Computed values

Task: estimate the r2SCAN+rVV10 result for a free-standing (100) film of 6 cation layers cut from polar orthorhombic (Pca21) ZrO2 (polar axis c, 1×2 cell, bare, doped with 1 Sr for Zr and 1 O vacancy per 51 Å² cell, dopants in the outermost cation layer) (remark: not checked against measurements).
Answer: dopant solution energy (rocksalt SrO consumed, monoclinic ZrO2 formed) -0.617 eV per Sr and change in vacuum-level offset upon doping (face nearer the dopants minus far face) -1.21 eV

Q: What does LDA on r2SCAN+rVV10 geometries give for a t-Hf0.5Zr0.5O2 (101) slab in vacuum (P42/nmc, 6 cation layers) (indexed on a 3.6 × 3.6 × 5.2 Å cell, Hf and Zr in alternate planes, bare, doped with 1 Sr for Hf and 1 O vacancy per 45 Å² cell, dopants in the outermost cation layer) (remark: not checked against measurements; the doped film is only metastable)?
A: The dopant solution energy (rocksalt SrO consumed, monoclinic HfO2 formed) is -1.885 eV per Sr and the change in vacuum-level offset upon doping (face nearer the dopants minus far face) is -0.32 eV.